DFT results

PET-OMat-S (machine-learned potential) run on Ca2PdIrIn (Pmmn), Pmmn order with 100% unlike pairs finished: total energy minus that of the Pmmn configuration in which 0% of pairs are unlike = 14.72 meV per atom